DFT results

aqueous Si-H bond oxidation with AcOOH as the oxidant in the Si(GeH₃)(SiH₃)(OH)-H cluster used to model SiGe, 3 additional explicit water molecules, 1 M etchant, stepwise oxidation by ωB97M-V/C-PCM//B3LYP-D4 (remark: this method missed its lab check; the change with temperature is unreliable) => log10 of the Eyring rate constant per bond (s⁻¹) at 80 °C and 1 M etchant -5.2
amorphous InGaZnO4 (cooled at 3 K/ps), O atom (neighbours Ga at 1.87 Å (which has 4 O), Zn at 2.00 Å (4 O), Zn at 2.13 Å (4 O), In at 2.22 Å (6 O); 2.42 Å from the defect) at interstitial H (charge -1; as H on metal; nearest metals Zn at 1.7 Å, Zn at 1.9 Å, In at 2.2 Å, Ga at 2.7 Å and Ga at 3.1 Å) by r2SCAN ΔSCF (remark: not checked against measurements; a learned potential made the glass; usually not the lowest form at this charge; includes a lasting rearrangement of the glass; without the cell's charged background, about 0.2 eV higher per unit of positive charge) => O 1s core-level binding energy shift relative to the O average in the defect-free film -0.03 eV
charge-compensated Al/Gd co-doped polar orthorhombic ZrO₂ (Pca2_1) with Al on 3.12% and Gd on 3.12% of cation sites and vacancies on 1.56% of O sites, σ = 0, Zr₃₀AlGdO₆₃ SQS (one configuration), lowest path found for P reversal of 32 f.u., no constraint on the path by r2SCAN meta-GGA (remark: not checked against measurements) => polarization switching barrier 13.4 meV per formula unit
BaRu₂P₂ (I4/mmm), r²SCAN geometry by LAK + Boltzmann transport with a constant mean free path (remark: not checked against measurements) => relative resistivity change in a transverse magnetic field (orbital effect, averaged over three axes, B times mean free path of 100 T nm) 0.40 %, relative resistivity change in a transverse magnetic field (orbital effect, averaged over three axes, B times mean free path of 1000 T nm) 25 %, longitudinal orbital magnetoresistance Δρ/ρ at Bℓ = 100 T nm, averaged over three axes 0.12 %, longitudinal orbital magnetoresistance Δρ/ρ at Bℓ = 1000 T nm, averaged over three axes 4.5 %
splitting of chemisorbed CH₃C(CH₂)(CH₃)N into adsorbed CH₃C(CH₂)CH₃ and a nitrogen adatom on Si-terminated MoSi₂(112) with the tetragonal structure by RPBE//rev-vdW-DF2 (remark: not checked against measurements; the surface itself rearranges) => reaction energy with each species adsorbed separately 0.06 eV
α-Al₂O₃ (R3̄c), V_{O}, charge -2, atom: Al with 3 O at 1.97 to 2.16 Å and 2 Al at 2.48 Å, 1.1 Å from the defect by PBEsol ΔSCF on r2SCAN geometries (remark: such values missed their lab check, which had only other elements) => Al 2p XPS chemical shift relative to the defect-free host -2.81 eV
MoP (P6̄m2), freestanding 0.8-nm-thick (0001)-oriented thin film, thickness 5 atomic layers, two Mo-terminated surfaces, plus an ordered top-side Cl adlayer, areal density 5.5 at./nm², T = 300 K, I ∥ [112̄0] by PBEsol on rescaled r2SCAN geometries (remark: not checked against measurements; the adsorbed atoms are so close that they probably repel and overlap) => ballistic conductance per unit width at E − EF = -0.2 eV 8.22 G₀/nm, ballistic conductance per unit width at E − EF = -0.1 eV 8.22 G₀/nm, ballistic conductance per unit width at E − EF = +0.1 eV 5.83 G₀/nm, ballistic conductance per unit width at E − EF = +0.2 eV 5.66 G₀/nm
Ni₃Al (Pm3̄m), H bound to the Al vacancy, H coordinated to 5 Ni, one Ni atom shifted from its own site onto the Al sublattice, vacancy formation energy included, H referenced to H₂ gas and removed Al to elemental Al by PBEsol on rescaled r2SCAN geometries (remark: not checked against measurements; run without spin, though r2SCAN would give the crystal moments; run without spin, though it lies lower with spin) => heat of solution without zero-point correction 2.99 eV, dissolution energy with r2SCAN zero-point correction 3.02 eV
gas-phase protolysis RhCp(CO)2 + N2H4 → Rh(NH2NH)(CO)2 + CpH by ωB97M-V//ωB97X-D3(BJ) (remark: this method missed its lab check on activation energies) => activation enthalpy ΔH‡ at 298 K for the singlet pathway from isolated reactants 126.2 kJ mol⁻¹
amorphous phase of In-Ga-Zn-O with 4:2:3 cation stoichiometry, Ga atom (bonded to 5 O; 3.43 Å from the defect) at an O vacancy (charge 0; the missing O was bonded to 3 In and 1 Zn; nearest metals In at 1.9 Å, In at 2.2 Å, Zn at 2.3 Å, In at 2.3 Å and Zn at 3.2 Å) by HSE06 on r2SCAN geometries (remark: such values missed their lab check; a learned potential made the glass; it may ionize in a larger cell) => ⁷¹Ga C_Q 12.3 MHz
amorphous phase of In-Ga-Zn-O with 2:3:1 cation stoichiometry, In atom (neighbours O at 2.09, 2.11, 2.13 and 2.36 Å; nearest metal Ga at 3.09 Å; 1.88 Å from the defect) at an O vacancy (charge +1; the missing O was bonded to 1 In and 2 Ga; nearest metals Ga at 1.8 Å, In at 1.9 Å, Ga at 2.8 Å, Ga at 3.2 Å and Ga at 3.6 Å) by LAK on r2SCAN geometries (remark: a learned potential made the glass; this form is never the stable one in HSE06) => s-projected atomic spin population (PAW sphere) 0.068 electrons, l = 1 projected spin population in the atom's PAW augmentation sphere 0.063 electrons, d-orbital spin population in the atom's PAW sphere 0.005 electrons
elementary step CH₃C(CH)C(CH₂)CH₂* + O* → CH₃C(C)C(CH₂)CH₂* + OH* on Ru(101̄5) by optB88-vdW//rev-vdW-DF2 (remark: the same calculation in rev-vdW-DF2 missed its lab check) => ETS − EIS, with the reactants adsorbed separately as the initial state 1.04 eV
a 5-layer stack of MoS2 in AbA BaB AbA BaB AbA stacking, sites lettered from the bottom, anions in capitals by optB86b-vdW (remark: not checked against measurements) => valence-band maximum (VBM) vs. vacuum above the slab -5.523 eV, energy of the conduction band bottom with the top-side vacuum level set to zero -4.552 eV
polar orthorhombic (Pca21) Hf₀.₅Zr₀.₅O₂ with Ce on 12.5% of the cation sites, stress-free, Hf₁₄Zr₁₄Ce₄O₆₄ SQS supercell, one configuration by HSE06 hybrid DFT (remark: not checked against measurements) => a-axis length 5.295 Å, cell parameter b 5.095 Å, c-axis length 5.126 Å
beta-Si₃N₄, Rh_{Si}, charge +1, atom: N with 2 Si at 1.75 to 1.76 Å and 1 Rh at 1.82 Å, 1.8 Å from the defect by r2SCAN meta-GGA => ground-state partial charge on nitrogen from Bader analysis -1.61 e, change in N Bader charge relative to the perfect crystal 0.70 e
single Ir adatom on a bilayer of Ru adopting the in-plane lattice of Ir(111) by r2SCAN+rVV10 (remark: this method missed its lab check on metal adatoms; the added element's arrangement is assumed) => energy change on adsorbing an isolated atom on the surface (negative if bound) -6.401 eV
amorphous phase of In-Ga-Zn-O with 3:2:1 cation stoichiometry, O atom (bonded to 2 In, 1 Ga and 1 Zn; 3.63 Å from the defect) at interstitial H (charge -1; as H on metal; nearest metals Ga at 1.8 Å, In at 2.0 Å, Zn at 2.4 Å, In at 2.5 Å and Ga at 2.8 Å) by r2SCAN meta-GGA (remark: such values missed their lab check; a learned potential made the glass; usually not the lowest form at this charge; includes a lasting rearrangement of the glass; the sign means little, as η is near 1) => ¹⁷O C_Q -1.70 MHz, electric field gradient asymmetry parameter 0.96
a-SiO₂ (4.1 OH/nm²), surface O atom (bonded to H and Si, and to Hf of the adsorbate; donating an H bond to O; 0.5 Å below the adsorbate-free surface's top heavy atom) beside intact adsorbed HfF4, areal coverage of 0.69 per square nanometer by PBEsol ΔSCF on r2SCAN+rVV10 geometries (remark: its lab check passed, but had no case like this; one small patch, and a learned potential made the glass; the surface is metastable, as it has a lower form) => binding energy Eb of the oxygen 1s level with respect to the vacuum level of the surface without adsorbates (calibrated to one measured line) 538.63 eV, ΔEB(O 1s) relative to the substrate line 0.47 eV
gas-phase ion-pair formation e⁻ + Si(iPr)Cl3 → SiCl3⁻ + iPr⁺ + e⁻ by B2GP-PLYP-D3(BJ)//ωB97X-D3(BJ) (remark: not checked against measurements) => thermodynamic threshold (T = 0 K) 8.17 eV
the gas-phase dissociation CuCp(N2)⁻ → Cu(N2)⁻ + Cp by ωB97M-V//ωB97X-D3(BJ) (remark: not checked against measurements; the ion is at best metastable) => energy change on dissociation at 0 K 2.06 eV
AlSb (F4̄3m), Mg_{Al}, defect charge -1, carrier-phonon scattering not included by PBEsol (partly with r2SCAN force constants) + T-matrix and Boltzmann transport (remark: the same calculation in r2SCAN missed its lab check on dopants that give free carriers; the defect's scattering is probably a little low) => kL (300 K, defect conc. 1e17 cm⁻³) 40.7 W/(m K), lattice thermal conductivity at 300 K for a defect concentration of 1 × 10¹⁸ cm⁻³ 40.4 W/(m K), phonon thermal conductivity at 300 K and a defect density of 1 × 10¹⁹ cm⁻³ 37.7 W/(m K), kph (300 K, defect conc. 1e20 cm⁻³) 26.3 W/(m K), κL at 300 K with 1 × 10²¹ defects/cm³ 11.7 W/(m K)
amorphous phase of In-Ga-Zn-O with 1:2:1 cation stoichiometry, O atom (bonded to 3 Ga and 1 Zn at 1.92 to 2.21 Å), non-defective cell, melt-quench realization 1 by HSE06 on r2SCAN geometries (remark: such values missed their lab check; a learned potential made the glass) => ¹⁷O C_Q 3.85 MHz
Al(C₄H₅NO₄)(H₂O)₃⁺ (aq), octahedral, singlet, ligand bound by 1 amine N and 2 carboxyl O; ligand, in any protonation state: L-aspartate by ωB97M-V/SMD//B3LYP-D4 with no outer waters => intrinsic atomic orbital partial charge on aluminum 1.49 e, intrinsic atomic orbital charge on the L-aspartate ligand -1.15 e, mean q_IAO per H₂O ligand 0.22 e, IAO charge on the most positive H 0.455 e
Σ7 (21-30)[0001] symmetric tilt grain boundary in hcp Ti by r2SCAN + Landauer transport (remark: this method missed its lab check; a lower structure may exist; may depend on the cell's size) => spin-up RA product 5.70 fΩ m², spin-down specific resistance 8.07 fΩ m²
gas-phase ion-pair dissociation e⁻ + ReI₄ → ReI₃⁺ + I⁻ + e⁻ by r2SCAN-D4//ωB97X-D3(BJ) (remark: not checked against measurements) => thermodynamic threshold (T = 0 K) 6.78 eV
aqueous cleavage of the Hf-O bond of Hf(OH)3-OY(OH)2(H2O) (a cluster model of doped or mixed HfO2) by HF2⁻, 3 additional explicit waters, etchant concentration 1 mol/L, via initial coordination of the entering group to the metal by ωB97M-V/SMD//B3LYP-D4 (remark: this method missed its lab check; rough, as its top isn't a saddle; the metal has fewer neighbors than in many solids, so may react far more easily than its film; the metal may hold too few waters; ωB97M-V's barriers on metals are below measured ones; forms with a further bridge, which can be much lower, were left out) => gas-phase electronic contribution to the activation free energy at 25 °C 67.9 kJ mol⁻¹, ΔΔG‡_solv (continuum model, 25 °C) -7.5 kJ mol⁻¹, zero-point energy contribution to the Gibbs free energy of activation at 25 °C -5.5 kJ mol⁻¹, thermal enthalpy correction to ΔG‡ (excluding ZPE) at 25 °C 0.2 kJ mol⁻¹, entropy term (-TΔS) of the free energy barrier at 25 °C -1.4 kJ mol⁻¹
reaction Rh(cod)* + O* → Rh* + cyclo[CH(O)CH2CH2CHCHCH2CH2CH]* on Rh(211), cod: 1,5-cyclooctadiene by RPBE//rev-vdW-DF2 (remark: this method puts whole depositions too far uphill) => reaction energy with each species adsorbed separately 1.20 eV
H_i near the m-HfO₂(001)/a-SiO₂ interface, z = 0.5 Å into a-SiO₂ (z = 0 at interface 1), nearest bonded atoms 1 O at q = +1 and 2 Hf at q = -1 by HSE06 hybrid DFT (remark: one site in one model; the H stays a proton, with its electrons on the stack's own atoms) => M_tot (spin) for charge state 0 1 Bohr magnetons, nearest-neighbor distance of the H atom, to O, charge state 0 0.962 Å, q_IAO(H), charge state 0 0.41 e, highest Hirshfeld atomic spin density, on Hf, q = 0 0.32 Bohr magnetons
amorphous indium gallium oxide with an atomic In:Ga ratio of 1:2, O atom (bonded to 3 Ga; 2.49 Å from the defect) at an O vacancy holding one H (charge +1; as H on metal; the missing O was bonded to 4 Ga; nearest metals Ga at 1.8 Å, Ga at 2.0 Å, Ga at 2.2 Å, Ga at 2.2 Å and Ga at 3.3 Å) by HSE06 on r2SCAN geometries (remark: such values missed their lab check; a learned potential made the glass) => ¹⁷O C_Q 6.48 MHz
SiCl3N(CH3)2 adsorbed on Co/Si-terminated CoSi2(110) by detailed balance with unit sticking on rev-vdW-DF2 (remark: this method missed its lab check on binding energies) => base-10 logarithm of the desorption rate constant in s⁻¹ at 200 °C 10.5, base-10 logarithm of the desorption rate constant in s⁻¹ at 300 °C 11.6, base-10 logarithm of the desorption rate constant in s⁻¹ at 400 °C 12.4
amorphous HfO2 with 6.7 OH per nm², Cl atom (bonded to Ta, and to Hf of the surface) of intact adsorbed TaCl5, coverage 0.84 per nm² by PBEsol ΔSCF on r2SCAN+rVV10 geometries (remark: not checked against measurements; one small patch, and a learned potential made the glass; a bond of the surface opens) => Cl 2p3/2 BE relative to that of Cl bound to Ta in TaCl₅ vapor (2.27 Å from the adjacent heavy atom) -2.91 eV
2×1-reconstructed silicon (001) surface passivated with hydrogen, reaction SiH3CH3(g) + H* → SiH2CH3* + H2(g) (exchange with a surface group; the two bonds swap partners) at a surface Ge atom next to Ge, computational cell spanning 2.36 nm^2 by RPBE//r2SCAN+rVV10 (remark: not checked against measurements) => E_ads before reaction (negative = bound) 0.20 eV, final-state energy with the by-product desorbed, referenced to the isolated reactants -0.06 eV, E(adsorbed products before desorption) − E(separated reactants) -0.06 eV, volatile by-product desorption energy 0.01 eV